Computed values

r²SCAN predicts that CrB4 [Immm] has a N(EF) of 0.086 per eV per atom.

r²SCAN gives orthorhombic intermetallic Sc3Zn3In2 [Cmcm] a N(EF) of 0.67 per eV per atom.

r²SCAN+rVV10 gives orthorhombic Ba2MnScS5 (barium manganese scandium sulfide) [Cmc21] an absolute value of the nuclear quadrupole coupling constant of scandium of 11.3 MHz and a highest NQR transition frequency for Sc of 2.32 MHz.

r²SCAN+rVV10 gives orthorhombic intermetallic Sr3Rh [Cmcm] an avg. Bader vol. (Sr) of 31.5 Å3 and an avg. Bader vol. (Rh) of 52.0 Å3.

r²SCAN with spin–orbit coupling gives trigonal Sc4In2O9 (scandium indium oxide) [P-3c1] a valence-band spin splitting of 0.00 meV, a valence-band spin-splitting constant of 0.00 eV Å, a conduction-band spin splitting of 0.00 meV and a SOC-induced spin-splitting parameter α (conduction band) of 0.00 eV Å.

r²SCAN predicts that VPd5Ag2 [I4/mmm] has a rigidity modulus of 57.1 GPa, a Young's modulus of 153 GPa, a transverse contraction ratio of 0.34, a crystallographic density Dx of 10.8 g/cm^3, a K of 157 GPa and a universal elastic anisotropy index of 0.92.

r²SCAN gives tetragonal intermetallic Co2RhGa3 [P4/mmm] a Re εr at 633 nm wavelength of 1.5 and an optical dielectric constant (imaginary part, 633 nm) of 19.

r²SCAN gives Ag3SeS [P-1] an avg. Bader vol. (Ag) of 21.0 Å3, an avg. Bader vol. (Se) of 24.0 Å3 and an avg. Bader vol. (S) of 21.6 Å3.

r²SCAN gives rhombohedral intermetallic Nb4VSn2 [R-3m] an absolute local spin moment on V including SOC of 1.60 Bohr magnetons and a total ms (with SOC) of 1.27 μB per formula unit.

r²SCAN+U gives monoclinic CaCrO8P2 [C2/m] an effective density of states at the valence band edge at room temperature of 4.7e+20 cm^-3, an energy separation to the next valence band of the same spin of 0.20 eV and a splitting between the highest spin-up and highest spin-down valence states of 0.20 eV.

r²SCAN gives tetragonal intermetallic Sc5Cu4Ga [P4/mmm] an E_f of -0.3 eV per atom.

r²SCAN predicts that tetragonal intermetallic Ca2Pd5In [I4/mmm] has an imaginary part of the interband dielectric function at 0.5 eV of 25, an imaginary part of the interband dielectric function at 0.75 eV of 20, an imaginary part of the interband dielectric function at 1 eV of 32, an imaginary part of the interband dielectric function at 1.25 eV of 42, an imaginary part of the interband dielectric function at 1.5 eV of 26 and an imaginary part of the interband dielectric function at 2 eV of 20.